amorphous InGaZnO<sub>4</sub> quenched at 270 K/ps, In atom (bonded to 5 O; to 6 O without the defect; 2.39 Å from the defect) at an O vacancy (charge 0; the missing O was bonded to 3 In and 1 Ga; nearest metals In at 1.5 Å, In at 2.1 Å, In at 2.4 Å, Ga at 2.8 Å and In at 3.7 Å) by HSE06 on r2SCAN geometries (remark: such values missed their lab check, which had only other elements; a learned potential made the glass) -> quadrupole coupling C_Q of ¹¹⁵In -218 MHz
α-cristobalite SiO2(101) with 4.9 single silanols per nm², reaction O-H* + NbF5 → O-NbF4* + HF (first ligand exchange), 1.63 nm² cell by HSE06-D3(BJ)//r2SCAN+rVV10 (remark: not checked against measurements) -> adsorption energy before reaction (negative if bound) -1.19 eV, reaction energy (from the separated reactants to the separated products) -0.22 eV, reaction energy (from the separated reactants to the separated products, at the best site found) -0.68 eV, reaction energy (from the separated reactants to the adsorbed products, before desorption) -1.09 eV, desorption energy of the gaseous product 0.87 eV
BBB adsorbed on the Al-terminated RuAl(100) surface by rev-vdW-DF2 -> shortest bond from adsorbate B to surface Al 2.15 Å, shortest bond from adsorbate B to surface Ru 2.37 Å, B-B bond length within the adsorbate 1.59 Å
hydroxyl-covered (0001) face of hexagonal La<sub>2</sub>O<sub>3</sub> with an areal density of 10.0 OH nm⁻², reaction O-H* + Ta(NtBu)(NEt2)3 → O-Ta(NtBu)(NEt2)2* + HNEt2 (first ligand exchange), 1.20 nm² cell by transition-state theory on rev-vdW-DF2//r2SCAN+rVV10 (remark: r2SCAN+rVV10 missed its lab check on barriers; crowded by its periodic images) -> log10 of the rate constant of crossing the barrier in s⁻¹ (from the adsorbed state, 100 °C) 10.3, log10 of the rate constant of crossing the barrier in s⁻¹ (from the adsorbed state, 200 °C) 10.8, log10 of the rate constant of crossing the barrier in s⁻¹ (from the adsorbed state, 300 °C) 11.1, log10 of the rate constant of crossing the barrier in s⁻¹ (from the adsorbed state, 400 °C) 11.4
conversion of surface-bound cyclo[C(CC)CCC(CH)CHCH] to cyclo[C(C)CCC(CC)CHCH] by O adatoms, with OH* as co-product, on Ru(10-15) by r2SCAN+rVV10//rev-vdW-DF2 (remark: the same calculation in rev-vdW-DF2 missed its lab check) -> activation barrier from the separately adsorbed reactants 1.88 eV
a shorted capacitor of wurtzite Al0.75Sc0.25N (0001) between W(110) electrodes, 8 cation planes thick, ordered alloy with zigzag chains of the rarer cation, bcc W strained to fit the film, abrupt single-domain model, planes counted from the interface that the polarization points away from by r2SCAN+rVV10 (remark: not checked against measurements; the electrode is strained by up to 6.7%) -> mean cation Bader charge in cation plane 1 2.23 e, mean cation Bader charge in cation plane 2 2.26 e, mean cation Bader charge in cation plane 3 2.26 e, mean cation Bader charge in cation plane 4 2.26 e, mean cation Bader charge in cation plane 5 2.26 e, mean cation Bader charge in cation plane 6 2.26 e
gas-phase electron-impact dissociative ionization Mn(OH)<sub>2</sub> + e⁻ → OH⁺ + Mn(OH) + 2e⁻ by CCSD(T)//ωB97X-D3(BJ) (remark: not checked against measurements) -> thermochemical threshold energy at 0 K 17.35 eV
amorphous Al<sub>2</sub>O<sub>3</sub> with 7.2 OH groups/nm², C atom (bonded to 3 H and Si; C-Si 1.85 Å) of intact adsorbed trimethyl(pyrrolidino)silane, coverage 0.90 per nm² by r2SCAN on r2SCAN+rVV10 geometries (remark: one small patch, and a learned potential made the glass; the surface is metastable, as it has a lower form; a bond of the surface opens) -> Bader charge of C (ground state) -0.74 e, Bader charge of C (with the core hole, counting its charge) -1.46 e, adsorbate's gain of Bader electrons with the core hole (which overstates the charge transfer) 0.09
Pt3In7 in Im-3m, r2SCAN structure by HSE06 + Boltzmann transport with a constant mean free path (remark: the same calculation in r2SCAN missed its lab check; the mean Hall coefficient's sign depends on the scattering that is assumed) -> ordinary weak-field Hall coefficient at 295 K (negative if electron-like) 2.45 ×10⁻¹⁰ m³/C
monoclinic (P21/c) Hf0.5Zr0.5O2 with Gd on 6.25% of the cation sites, Ce on 3.12% of the cation sites and compensating vacancies on 1.56% of the O sites, stress-free, one quasi-random Zr15Hf14Gd2CeO63 cell by DFT (PBEsol) (remark: not checked against measurements) -> shortest edge of the pseudocubic cell 5.166 Å, middle edge of the pseudocubic cell 5.213 Å, longest edge of the pseudocubic cell 5.326 Å
amorphous HfO<sub>2</sub> with 6.7 OH/nm², full inhibitor layer of hexanethiol (bound by HexSH + OH* → C6H13S* + H2O), 1.19 nm² cell, 4.2 molecules per nm² by ωB97M-V//r2SCAN+rVV10 (remark: r2SCAN+rVV10 missed its lab check on layers' densities and losses; one patch of a glass that a learned potential made; the full layer is unfavourable at 200 °C and 100 Pa) -> mean reaction energy per molecule -0.21 eV, reaction energy of putting back the most weakly held molecule -0.10 eV
zinc-blende GaAs in F-43m, interstitial C, charge +1, spin 1/2, about C2v symmetry, nucleus: Ga with 4 As at 2.44 to 2.45 Å, 6.21 Å from the atom with the most spin, mean of 2 alike by PBEsol on HSE06 geometries (remark: the isotropic part lacks core polarization) -> isotropic ⁶⁹Ga hyperfine coupling a 14.3 MHz, axial ⁶⁹Ga hyperfine coupling b (A∥ = a + 2b) 0.60 MHz
Si–Si bond oxidation in Si(SiH<sub>3</sub>)(OH)<sub>2</sub>-SiH<sub>3</sub> (Si cluster model) by aqueous HO<sub>2</sub>⁻, 3 further explicit waters, etchant at 1 mol/L, multistep oxidation by DLPNO-CCSD(T)/CBS//B3LYP-D4 plus ωB97M-V/SMD solvation (remark: this method missed its lab check; the change with temperature is unreliable) -> log10 of the Eyring rate per bond in s⁻¹ (80 °C, 1 mol/L of etchant) 7.9
SiBrCl_ads → SiBr_ads + Cl_ads on silicon-terminated tetragonal WSi<sub>2</sub>(112) by harmonic transition-state theory on r2SCAN+rVV10//rev-vdW-DF2 (remark: the same calculation in rev-vdW-DF2 missed its lab check on barriers) -> log10 of the forward rate constant in s⁻¹ (200 °C) 8.8, log10 of the forward rate constant in s⁻¹ (300 °C) 9.5, log10 of the forward rate constant in s⁻¹ (400 °C) 9.9, log10 of the backward rate constant in s⁻¹ (300 °C, per site at unit coverages) 6.5
amorphous indium gallium zinc oxide with an atomic ratio of In:Ga:Zn = 1:4:1, Ga atom (bonded to 6 O; 3.44 Å from the defect) at interstitial H (charge +1; as a hydroxyl; nearest metals In at 2.4 Å, Ga at 2.5 Å, Ga at 2.6 Å, Ga at 2.8 Å and Ga at 3.0 Å) by r2SCAN meta-GGA (remark: such values missed their lab check; a learned potential made the glass; the sign means little, as η is near 1) -> quadrupole coupling C_Q of ⁷¹Ga 12.0 MHz, field-gradient asymmetry η 0.95
carbon-doped oxide (SiCOH) with two CH3 for every three Si (amorphous Si<sub>27</sub>C<sub>18</sub>O<sub>45</sub>H<sub>54</sub> model), reaction Si-O + H2 → Si-H + H-O of one molecule with one Si-O bond, at one 1.61 Å bond picked as typical, with the attacked Si bonded to 4 O, and the leaving O to 2 Si at an angle of 145° to the bond by transition-state theory on r2SCAN+rVV10 (remark: not checked against measurements; the glass is a bond-switching model; no tunnelling or back reaction) -> log10 of the prefactor in s⁻¹ (including the zero-point term, 900 °C) 8.9